orthorhombic GaScYLaC (Pmm2), SL with (m, n) = (2, 2) | r²SCAN | D(E) averaged from about 0.4 eV below to about 0.4 eV above E_F 0.418 states/eV per atom
Ba2ZrTiO6 (Cmcm), 2 + 2 superlattice | HSE06+BSE | ground-state direct-exciton binding energy 0.654 eV | index of refraction n at a wavelength of 589 nm accounting for electron-hole attraction 2.348
tetragonal Al₂Fe₄TiHf (P4/mmm), SL with (m, n) = (1, 1) | GGA-PBEsol | formation energy -0.45 eV atom⁻¹
tetragonal Ru₂MnSb (P4/mmm) | GGA-PBEsol | net magnetization 0.98 μB per atom